First-principles data

crystal  symmetry  case  expt.  theory  remark  result
CoCu3  R-3m, #166  -  -  MS2  -  net magnetic moment 0.4 μB/atom
lanthanum aluminate  I4/mcm, #140  +3% uniaxial strain parallel to [001]  unstrained LaAlO3 (perovskite, R-3c): band gap 5.6 eV  GGA-PBE  -  calculated smallest direct gap 3.421 eV
Lu2ScTl9  P-3m1, #164  -  -  GGA-PBE  -  formation energy -0.1 eV/atom
GeSi2O6  C222, #21  -  -  LDA  -  calculated smallest direct gap 4.544 eV
TaNbO5  Pmn21, #31  -0.75% (010) biaxial strain  -  GGA-PBEsol  -  volume 14 Å³/atom
CaGeCO  P3m1  -  -  GGA-PBEsol  -  calculated band gap 0.0 eV
ordered Ge0.125Si0.875  P-43m, #215  -  -  PET-MAD-S 1.6 (machine-learned potential)  -  lowest optical phonon at the zone centre (negative if imaginary) 135.9 cm⁻¹
PtNi2Al3  Fmm2  +2.4% uniaxial strain along [100]  -  EAM (force field)  -  energy relative to the unstrained cell 2.770 meV/atom; uniaxial stress, positive in tension 2.423 GPa
Nb3B4  Immm, #71  -2% (001) biaxial strain  -  GGA-PBE  -  longest distance from Nb to its first shell of neighbours 2.624 Å; strain normal to the (001) plane 1.187 %
KCuH3  I4/mcm, #140  +3% (001) biaxial strain  -  r²SCAN  without LO-TO splitting  highest zone-center phonon frequency 1610 cm-1
In2GaAlN4  P3m1  P3m1 order with 20% unlike pairs  -  HSE06@PBE  -  calculated band gap 1.5 eV
Al2AsN  P4/mmm, #123  uniaxial ε_[100] = -4.5%, ε⊥ = 0  -  r²SCAN  -  density of states within about 0.2 eV of the Fermi level 0.102 states/eV per atom; energy relative to the unstrained cell 25.38 meV/atom; uniaxial stress, positive in tension -14.47 GPa